Ca2MgF6 in P-31m, No. 162, +3% uniaxial strain along [0001]; DFT-LDA; energy difference ΔE with respect to the unstrained lattice 1.427 meV/atom; tension-positive uniaxial stress 1.528 GPa
chalcopyrite ZnGeN2, +0.5% biaxial strain in the (001) plane; DFT (PBEsol); energy difference ΔE with respect to the unstrained lattice 0.282 meV/atom; average in-plane stress (σ_xx + σ_yy)/2 (tensile > 0) 1.139 GPa
InAgAu4 in C2/m, No. 12, -1.6% uniaxial strain along [001]; PET-OMAD-S (machine-learned potential); energy difference ΔE with respect to the unstrained lattice 0.866 meV/atom; tension-positive uniaxial stress -1.025 GPa
bcc W, +0.75% uniaxial strain along [110]; GFN1-xTB (tight binding); energy difference ΔE with respect to the unstrained lattice 1.151 meV/atom; tension-positive uniaxial stress 2.717 GPa
Cd6Te5Se in Cm, No. 8, +1.5% biaxial strain in the (010) plane; bond-order (force field); energy difference ΔE with respect to the unstrained lattice 3.006 meV/atom; average in-plane stress (σ_xx + σ_yy)/2 (tensile > 0) 0.968 GPa
ZnBe3Se4 in P-43m, No. 215, +0.5% biaxial strain in the (110) plane; r2SCAN+D4; energy difference ΔE with respect to the unstrained lattice 0.474 meV/atom; average in-plane stress (σ_xx + σ_yy)/2 (tensile > 0) 0.809 GPa
PtMo in Pmma, No. 51, +1.2% shear strain between [010] and [001]; PET-OMAD-S (machine-learned potential); energy difference ΔE with respect to the unstrained lattice 0.951 meV/atom; shear stress 1.720 GPa
TiNb2SiC4 in P3m1, No. 156, +1.6% uniaxial strain along [11-20]; SevenNet-l3i5 (machine-learned potential); energy difference ΔE with respect to the unstrained lattice 1.279 meV/atom; tension-positive uniaxial stress 1.894 GPa
SnCl2 in C2/m, No. 12, +2.4% biaxial strain in the (100) plane; r2SCAN+rVV10; energy difference ΔE with respect to the unstrained lattice 2.619 meV/atom; average in-plane stress (σ_xx + σ_yy)/2 (tensile > 0) 0.667 GPa
TiHfN2O in I4mm, No. 107, +1.6% biaxial strain in the (110) plane, other dimensions held; PET-OMAD-S (machine-learned potential); energy difference ΔE with respect to the unstrained lattice 9.820 meV/atom; average in-plane stress (σ_xx + σ_yy)/2 (tensile > 0) 6.156 GPa
Zn4HgTe5 in R3m, No. 160, +3% uniaxial strain along [1-100], other dimensions held; vdW-DF-C09; energy difference ΔE with respect to the unstrained lattice 6.605 meV/atom; tension-positive uniaxial stress 2.386 GPa
Al2AsSb in P-4m2, No. 115, +2.4% biaxial strain in the (001) plane; rSCAN; energy difference ΔE with respect to the unstrained lattice 9.018 meV/atom; average in-plane stress (σ_xx + σ_yy)/2 (tensile > 0) 2.271 GPa
NbBaP2O8 in C2/m, No. 12, +0.75% uniaxial strain along [100]; DFT (PBEsol); energy difference ΔE with respect to the unstrained lattice 0.199 meV/atom; tension-positive uniaxial stress 0.366 GPa
HfS3 in P21/m, No. 11, +3.6% shear strain between [100] and [010]; rVV10; energy difference ΔE with respect to the unstrained lattice 2.850 meV/atom; shear stress 1.210 GPa
hexagonal SnFe3, -1.2% biaxial strain in the (0001) plane; MACE-MPA-0 (machine-learned potential); energy difference ΔE with respect to the unstrained lattice 2.299 meV/atom; average in-plane stress (σ_xx + σ_yy)/2 (tensile > 0) -2.235 GPa
SnGeSi4 in I-4m2, No. 119, -0.75% biaxial strain in the (001) plane; DFT-LDA; energy difference ΔE with respect to the unstrained lattice 1.181 meV/atom; average in-plane stress (σ_xx + σ_yy)/2 (tensile > 0) -1.102 GPa
AlCdSbSe in R3m, No. 160, -3% biaxial strain in the (0001) plane; MACE-MPA-0+D3(BJ) (machine-learned potential); energy difference ΔE with respect to the unstrained lattice 14.65 meV/atom; average in-plane stress (σ_xx + σ_yy)/2 (tensile > 0) -2.843 GPa
orthorhombic ZnSiN2 in Pna21, +1% biaxial strain in the (001) plane; DFT (PBEsol); energy difference ΔE with respect to the unstrained lattice 2.883 meV/atom; average in-plane stress (σ_xx + σ_yy)/2 (tensile > 0) 4.434 GPa
Cs2GeCl5Br in I4mm, No. 107, +1.6% uniaxial strain along [110], other dimensions held; DFT (PBEsol); energy difference ΔE with respect to the unstrained lattice 0.418 meV/atom; tension-positive uniaxial stress 0.271 GPa
Ir5Ta in Cmmm, No. 65, +1.5% biaxial strain in the (001) plane; SevenNet-0 (machine-learned potential); energy difference ΔE with respect to the unstrained lattice 5.595 meV/atom; average in-plane stress (σ_xx + σ_yy)/2 (tensile > 0) 3.891 GPa
Al2GaAs3 in P3m1, No. 156, -1% biaxial strain in the (10-10) plane; r2SCAN meta-GGA; energy difference ΔE with respect to the unstrained lattice 2.411 meV/atom; average in-plane stress (σ_xx + σ_yy)/2 (tensile > 0) -1.623 GPa
InFe2Nb in Fm-3m, No. 225, +1% biaxial strain in the (110) plane; r2SCAN meta-GGA; energy difference ΔE with respect to the unstrained lattice 3.429 meV/atom; average in-plane stress (σ_xx + σ_yy)/2 (tensile > 0) 3.807 GPa
PtS2Cl2 in C2/m, +2.4% uniaxial strain along [010]; PET-MAD-S 1.6+D3(BJ) (machine-learned potential); energy difference ΔE with respect to the unstrained lattice 3.102 meV/atom; tension-positive uniaxial stress 2.027 GPa
Zn2STe in P-4m2, No. 115, +1.6% uniaxial strain along [001], other dimensions held; Stillinger-Weber (force field); energy difference ΔE with respect to the unstrained lattice 2.017 meV/atom; tension-positive uniaxial stress 1.647 GPa
In in I4/mmm, +3% biaxial strain in the (100) plane; rev-vdW-DF2 (remark: doubtful); energy difference ΔE with respect to the unstrained lattice 9.023 meV/atom
BiTaNa2O6 in R3, No. 146, -0.8% biaxial strain in the (0001) plane; rev-vdW-DF2; energy difference ΔE with respect to the unstrained lattice 1.186 meV/atom; average in-plane stress (σ_xx + σ_yy)/2 (tensile > 0) -1.724 GPa
InGa2AlP4 in P-4m2, +1% biaxial strain in the (001) plane; TM; energy difference ΔE with respect to the unstrained lattice 2.887 meV/atom; average in-plane stress (σ_xx + σ_yy)/2 (tensile > 0) 1.354 GPa
Al2RbCsS4 in C2, No. 5, -3% uniaxial strain along [010]; MACE-MPA-0 (machine-learned potential); energy difference ΔE with respect to the unstrained lattice 1.358 meV/atom; tension-positive uniaxial stress -0.469 GPa
zinc-blende BP, -2.4% biaxial strain in the (111) plane; DFT (PBEsol); energy difference ΔE with respect to the unstrained lattice 21.09 meV/atom; average in-plane stress (σ_xx + σ_yy)/2 (tensile > 0) -12.06 GPa
Hf3Al2B4 in R32, +0.8% uniaxial strain along [1-100]; PET-OMAD-S (machine-learned potential); energy difference ΔE with respect to the unstrained lattice 0.684 meV/atom; tension-positive uniaxial stress 2.217 GPa
La2MgSiO6 in I4/m, No. 87, -1.2% biaxial strain in the (001) plane; r2SCAN meta-GGA; energy difference ΔE with respect to the unstrained lattice 3.728 meV/atom; average in-plane stress (σ_xx + σ_yy)/2 (tensile > 0) -4.605 GPa
CrMo2W in F-43m, No. 216, -2.25% biaxial strain in the (001) plane; BEEF-vdW; energy difference ΔE with respect to the unstrained lattice 26.66 meV/atom; average in-plane stress (σ_xx + σ_yy)/2 (tensile > 0) -12.48 GPa